First-principles data

wurtzite CdS in P63mc, vanadium at the Cd position by r²SCAN+rVV10 with HSE06 band edges (remark: such peaks were too low in GaN; this method missed its lab check on levels) → free-to-bound emission peak (radiative hole capture, initial q = 0) 1.55 eV
ordered Ga0.75Al0.25P in P-43m, Ti interstitial (Ti_i), alloy with ordered site occupancies by r²SCAN with HSE06 band edges (remark: a lower state may be missing; such peaks were too low in GaN) → free-to-bound emission peak (radiative electron capture, initial q = +2) 1.49 eV
ordered Sc0.125Al0.875N in Cm, Pb at the Sc position (PbSc), alloy with ordered site occupancies by r²SCAN with HSE06 band edges (remark: a charge may not be stable; such peaks were too low in GaN; this method missed its lab check on levels) → free-to-bound emission peak (radiative hole capture, initial q = 0) 2.94 eV
ordered Ga0.875Al0.125As in F-43m, Mo at the Al position (MoAl), alloy with ordered site occupancies by r²SCAN with HSE06 band edges (remark: a charge may not be stable; such peaks were too low in GaN) → free-to-bound emission peak (radiative hole capture, initial q = 0) 0.88 eV
As2Se3 in C2/m, Nb on As's site, on the 4i site with 6 Se neighbours at a mean 2.68 Å by r²SCAN+rVV10 with HSE06 band edges (remark: a charge may not be stable; such peaks were too low in GaN; this method missed its lab check on levels) → free-to-bound emission peak (radiative hole capture, initial q = +1) 0.45 eV
ordered GeSe0.25S0.75 in P-1, Hf at the Ge position (HfGe), ordered alloy, Wyckoff position 2i, coordinated by 3 S at an average distance of 2.44 Å by r²SCAN+rVV10 with HSE06 band edges (remark: such peaks were too low in GaN) → free-to-bound emission peak (radiative hole capture, initial q = +1) 0.62 eV
InAlP2 in P-4m2, Fe on Al's site by r²SCAN with HSE06 band edges (remark: such peaks were too low in GaN; this method missed its lab check on levels) → free-to-bound emission peak (radiative electron capture, initial q = 0) 1.01 eV
ordered inverse spinel SnZn2O4 in P4122, Ba at the Sn position (BaSn) by r²SCAN with HSE06 band edges (remark: such peaks were too low in GaN) → free-to-bound emission peak (radiative hole capture, initial q = -2) 1.49 eV